DFT results

formula	system	method	remark	result
missing O atom near the interface of Al2O3 with 4H-SiC(0001)	3.1 Å into the amorphous Al2O3 from interface 2, the C face, (000-1), of 4H-SiC against Al2O3, at a site bonded to 3 Al, Fermi level at the VBM of 4H-SiC, against O2 molecules	r2SCAN meta-GGA	one site in one model; not checked against measurements	defect formation energy in charge state +1 4.57 eV
CHNCH on tetragonal MoSi2(112) with Si termination	-	RPBE//rev-vdW-DF2	the same calculation in rev-vdW-DF2 missed its lab check; the surface itself rearranges	energy of formation from CH4(g), NH3(g) and H2(g) 4.35 eV